Simulation summary

Q: What does r²SCAN shifted to the HSE06 gap give for Cs2O12Po3Ti in #166?
A: The n⊥c (λ = 589 nm) is 2.64 and the refractive index along the c axis at 589 nm is 2.87.

Task: estimate the r²SCAN+rVV10 shifted to the HSE06 gap result for Sb2Se5Sr2 in #46.
Answer: refractive index n along [100] at λ = 589 nm 3.88, refractive index along the b axis at 589 nm 2.77 and refractive index along the c axis at 589 nm 2.58

Task: estimate the r²SCAN shifted to the HSE06 gap result for Bi14CrO24 in P1.
Answer: 589 nm refractive index along an indicatrix axis inclined at 34° to b 2.38, n(589 nm) at 32° from the a axis 2.38 and refractive index at 589 nm at 19° to the c axis 2.41

Task: estimate the r²SCAN shifted to the HSE06 gap result for AsFeP in #14.
Answer: n(589 nm) at 6° from the a axis 4.44, RI at 589 nm (close to the ab-plane normal) 4.67 and refractive index along the b axis at 589 nm 5.24

Task: estimate the r²SCAN shifted to the HSE06 gap + SOC result for LiCaBiCl6 in P-31c.
Answer: n⊥c (λ = 589 nm) 2.03 and refractive index along the c axis at 589 nm 1.99

Q: What does r²SCAN shifted to the HSE06 gap give for Sr3Ga4O9 (strontium gallium oxide) in #2?
A: The refractive index at 589 nm at 37° to the c axis is 1.75, the 589 nm refractive index along an indicatrix axis inclined at 51° to b is 1.76 and the n(589 nm) at 35° from the a axis is 1.77.

Task: estimate the r²SCAN shifted to the HSE06 gap result for ErKP2S7 in #14.
Answer: n(589 nm) at 7° from the a axis 2.23, refractive index along the b axis at 589 nm 2.32 and RI at 589 nm (close to the ab-plane normal) 2.39

Q: What does r²SCAN+U shifted to the HSE06 gap give for RbPb2CeBr8 in P2/m?
A: The refractive index at 589 nm at 38° to the c axis is 1.83, the n(589 nm) at 39° from the a axis is 1.88 and the refractive index along the b axis at 589 nm is 1.89.

Task: estimate the r²SCAN shifted to the HSE06 gap result for LuNa2O8PW in #73.
Answer: refractive index n along [100] at λ = 589 nm 1.72, refractive index along the b axis at 589 nm 1.76 and refractive index along the c axis at 589 nm 1.73

Q: What does r²SCAN+U shifted to the HSE06 gap give for ScTiV2O6 in R3?
A: The n⊥c (λ = 589 nm) is 3.47 and the refractive index along the c axis at 589 nm is 2.66.

Task: estimate the r²SCAN+rVV10 shifted to the HSE06 gap result for As4S15Sr9 in #160.
Answer: n⊥c (λ = 589 nm) 2.46 and refractive index along the c axis at 589 nm 2.42

Task: estimate the r²SCAN shifted to the HSE06 gap + SOC result for GePbS4Tl2 in #14.
Answer: refractive index at 589 nm at 32° to the c axis 3.22, refractive index along the b axis at 589 nm 3.26 and n(589 nm) at 28° from the a axis 3.26

Task: estimate the r²SCAN+rVV10 shifted to the HSE06 gap result for CaLaAgTe3 (calcium lanthanum silver telluride) in #11.
Answer: refractive index at 589 nm at 6° to the c axis 3.21, refractive index along the b axis at 589 nm 3.35 and refractive index nearly perpendicular to (100) at a wavelength of 589 nm 3.42

Task: estimate the r²SCAN shifted to the HSE06 gap + SOC result for B2Cl8RbTl in #147.
Answer: n⊥c (λ = 589 nm) 1.75 and refractive index along the c axis at 589 nm 1.74

Q: What does r²SCAN+U shifted to the HSE06 gap give for CrV2O4 in I41/a?
A: The n⊥c (λ = 589 nm) is 3.23 and the refractive index along the c axis at 589 nm is 3.19.

Q: What does r²SCAN shifted to the HSE06 gap give for Cl2F4OsTl2 in #12?
A: The refractive index at 589 nm at 64° to the c axis is 1.70, the n(589 nm) at 40° from the a axis is 1.83 and the 589 nm refractive index along an indicatrix axis inclined at 43° to b is 1.89.

Task: estimate the r²SCAN+rVV10 shifted to the HSE06 gap result for NaCeTeS in R3m.
Answer: n⊥c (λ = 589 nm) 2.51 and refractive index along the c axis at 589 nm 2.36

Task: estimate the r²SCAN+rVV10 shifted to the HSE06 gap result for C8H6AgN3O2 in #14.
Answer: refractive index along the b axis at 589 nm 1.77, refractive index along c* at a wavelength of 589 nm 1.82 and refractive index n along [100] at λ = 589 nm 2.03

Q: What does r²SCAN+U+rVV10 shifted to the HSE06 gap give for Rb3Mo2Cl9 (rubidium molybdenum chloride) in #194?
A: The n⊥c (λ = 589 nm) is 1.88 and the refractive index along the c axis at 589 nm is 1.92.

Q: What does r²SCAN+rVV10 shifted to the HSE06 gap give for K2TlRuCl6 (potassium thallium ruthenium chloride) in #2?
A: The 589 nm refractive index along an indicatrix axis inclined at 32° to b is 1.98, the refractive index at 589 nm at 45° to the c axis is 2.07 and the n(589 nm) at 44° from the a axis is 2.07.

Q: What does r²SCAN+rVV10 shifted to the HSE06 gap give for LiBaCeTe3 (lithium barium cerium telluride) in #63?
A: The refractive index n along [100] at λ = 589 nm is 2.66, the refractive index along the b axis at 589 nm is 2.57 and the refractive index along the c axis at 589 nm is 2.61.

Q: What does r²SCAN+rVV10 shifted to the HSE06 gap give for CeS4SiTl in #2?
A: The n(589 nm) at 50° from the a axis is 2.23, the 589 nm refractive index along an indicatrix axis inclined at 28° to b is 2.25 and the refractive index at 589 nm at 25° to the c axis is 2.27.

Task: estimate the r²SCAN shifted to the HSE06 gap result for Ba2NbF8 in Cm.
Answer: n(589 nm) at 59° from the a axis 1.59, refractive index along the b axis at 589 nm 1.60 and refractive index at 589 nm at 25° to the c axis 1.61

Task: estimate the r²SCAN+rVV10 shifted to the HSE06 gap result for C8H16CuIN2 in #20.
Answer: refractive index n along [100] at λ = 589 nm 1.75, refractive index along the b axis at 589 nm 1.68 and refractive index along the c axis at 589 nm 1.67